Calculated properties

polar o-phase (Pca21) ZrO$_2$ (010) film with 6 layers of metal ions and vacuum on both sides, top and bottom surfaces each with 2 adsorbed NH$_3$ per 27 Å² cell, polar direction c by r2SCAN+rVV10 (remark: not checked against measurements) => mean metal–ligand bond length of surface NH$_2$ species attached to 1 metal centre 2.17 Å, average net charge from Bader analysis of surface NH$_2$ coordinated to 1 metal center -0.62 e, mean metal–ligand bond length of surface NH$_3$ species attached to 1 metal centre 2.37 Å, average net charge from Bader analysis of surface NH$_3$ coordinated to 1 metal center 0.04 e, avg. bond length of surface O (CN = 2) 2.04 Å, mean net Bader charge of surface O coordinated to 2 metal atoms -1.27 e